Relaxed structures from a DFT study of the reaction SiH3N(CH3)2* → N(CH3)2* + SiH3* on Si-terminated IrSi(011) (axes b < a < c) precovered with 2.5 CH2CHCH2 per nm²

They can include metastable forms and reference structures, such as a clean host or a free molecule. Learned potentials proposed many of the starting structures, and made any amorphous part.

A slab (C12H20Ir48Si48), relaxed in rev-vdW-DF2 with the first 48 atoms held:
128
Lattice="13.176 0 0 -5.5698 11.9409 0 0 0 25" pbc="T T F"
Si 6.923 2.416 6
Si -0.296 2.818 6
Si 2.237 5.401 6
Si 8.194 5.803 6
Si -2.449 8.386 6
Si 3.507 8.788 6
Si 6.04 11.371 6
Si -1.179 11.774 6
Ir 0.398 0.6 6.788
Ir 4.62 2.107 6.788
Ir 8.888 3.585 6.788
Ir -0.066 5.092 6.788
Ir 4.201 6.571 6.788
Ir 8.423 8.078 6.788
Ir -0.485 9.556 6.788
Ir 3.737 11.063 6.788
Ir 6.696 0.194 7.05
Ir 10.963 1.672 7.05
Ir 2.009 3.179 7.05
Ir 6.277 4.657 7.05
Ir -2.677 6.164 7.05
Ir 1.59 7.643 7.05
Ir 5.812 9.15 7.05
Ir -3.096 10.628 7.05
Si 2.703 0.961 7.837
Si 8.66 1.364 7.837
Si 11.193 3.947 7.837
Si 3.973 4.349 7.837
Si 6.506 6.932 7.837
Si -0.713 7.334 7.837
Si 1.82 9.917 7.837
Si 7.777 10.319 7.837
Si 12.434 0.724 8.916
Si 5.215 1.126 8.916
Si 7.747 3.709 8.916
Si 0.528 4.111 8.916
Si 3.061 6.694 8.916
Si 9.018 7.096 8.916
Si -1.625 9.68 8.916
Si 4.331 10.082 8.916
Ir 10.131 0.415 9.704
Ir 1.222 1.894 9.704
Ir 5.444 3.401 9.704
Ir 9.712 4.879 9.704
Ir 0.758 6.386 9.704
Ir 5.025 7.864 9.704
Ir -3.929 9.371 9.704
Ir 0.339 10.849 9.704
Ir 7.508 1.496 9.917
Ir -1.378 2.954 9.883
Ir 2.821 4.486 9.896
Ir 7.115 5.949 9.929
Ir -1.857 7.462 9.919
Ir 6.63 10.459 9.894
Ir -2.26 11.92 9.904
Ir 2.421 8.922 9.965
Si 3.499 2.271 10.692
Si 9.526 2.633 10.669
Si -1.188 5.251 10.699
Si 4.822 5.624 10.698
Si 7.294 8.257 10.664
Si 0.152 8.597 10.708
Si 2.612 11.236 10.709
Si -4.559 11.594 10.716
Si -3.269 8.401 11.849
Si 0.044 2.039 11.861
Si 6.025 2.441 11.87
Si 8.593 5.004 11.874
Si 1.359 5.449 11.904
Si 3.875 8.005 11.9
Si -0.782 11.004 11.893
Si 5.182 11.377 11.907
Ir 10.912 1.753 12.494
Ir 2.088 3.196 12.492
Ir 6.278 4.721 12.543
Ir 5.914 9.152 12.505
Ir -3.116 10.718 12.538
Ir 6.773 0.251 12.574
Ir 8.319 2.757 12.633
Ir -2.622 6.185 12.558
Ir 7.933 7.226 12.635
Ir 4.112 1.264 12.712
Ir -0.577 4.232 12.682
Ir 3.656 5.745 12.692
Ir -1.017 8.746 12.679
Ir 3.234 10.212 12.687
Ir 1.606 7.687 12.802
Ir 7.45 11.746 12.765
Si 1.803 0.99 13.392
Si 8.152 9.489 13.366
Si 9.076 0.55 13.568
Si 4.309 3.543 13.553
Si 10.308 3.874 13.556
Si -0.392 6.486 13.556
Si 5.614 6.932 13.568
Si 0.919 9.947 13.56
C 6.801 0.247 14.814
C 6.274 4.691 14.773
C -2.621 6.143 14.803
H 7.221 4.191 15.014
C 1.864 7.38 14.973
H 6.087 1.042 15.059
H 9.797 6.894 15.059
C 10.149 4.731 15.241
C 6.257 6.156 15.208
H 1.554 6.353 15.214
C 0.727 10.808 15.245
C 8.224 0.603 15.273
C 5.077 3.854 15.255
H 7.285 6.538 15.346
C -1.22 6.568 15.265
H 3.452 9.698 15.373
C 3.236 7.576 15.489
H 1.157 8.068 15.46
H -0.349 10.839 15.486
H 9.108 4.698 15.597
H -1.215 7.61 15.628
H 8.277 1.627 15.679
C 3.887 8.739 15.668
H 5.393 2.928 15.76
H 3.743 6.654 15.785
H 4.41 4.401 15.941
H 10.796 4.314 16.028
H 3.056 11.85 16.029
H -0.805 5.917 16.05
H 5.702 6.334 16.144
H 4.894 8.773 16.09
H 1.27 10.38 16.102
